| crystal | space group | system | functional | remark | result |
|---|---|---|---|---|---|
| initially bare NbN(100), after adsorbing 2.6 H per nm² | - | reaction H(g) → H(surface), 0.78 nm² cell | rev-vdW-DF2//r2SCAN+rVV10 | not checked against measurements | integral reaction energy at this coverage, averaged from zero coverage -2.36 eV |
| beta-Ga2O3 | C2/m | Ca on Ga's site next to Li on Ga's site, in its lowest form at each charge | DD-r2SCAN | not checked against measurements | relaxation volume in charge state -2 with the Fermi level at the valence band maximum 12.8 Å³; V_rel (q = -2, EF = CBM) -1.6 Å³ |
| clean Ge(100)-p(2×2) buckled-dimer surface after addition of 0.8 HF per nm² | - | recoil ejection of H from the surface, kick along the outward normal to the H atom, which has 1 H-Ge bond to the surface and lies 0.14 Å below the highest atom, 1.28 nm² cell at 0 K | r2SCAN molecular dynamics | this method missed its lab check on differences between elements' cohesive energies; from the kinematics of one elastic head-on hit from behind, so not a sputtering threshold | lowest helium ion kinetic energy that can impart the threshold recoil 4.95 eV; lowest neon ion kinetic energy that can impart the threshold recoil 17.5 eV; lowest argon ion kinetic energy that can impart the threshold recoil 33.1 eV; lowest krypton ion kinetic energy that can impart the threshold recoil 67.7 eV; lowest xenon ion kinetic energy that can impart the threshold recoil 105 eV; minimum electron kinetic energy needed to reach the recoil threshold 1.46 keV |
| hydroxylated wurtzite ZnO(0001), with 5.6 bridging OH per nm² | - | ordered monolayer of the silanetriol C18H40O3Si (O-H* + R-Si(OH)3 → O-Si(OH)2R* + H2O, R = octadecyl), 3.7 molecules per nm², 2 per cell | r2SCAN+rVV10 on rev-vdW-DF2 geometries | not checked against measurements; the polar slab has an unscreened field; the silanes aren't cross-linked; protons moved, so the layer isn't quite the equation's product; includes a rearrangement of the surface | per-molecule reaction energy ΔEr (from the uncoated surface and gaseous reactant, ΔEr < 0 favorable) -3.04 eV |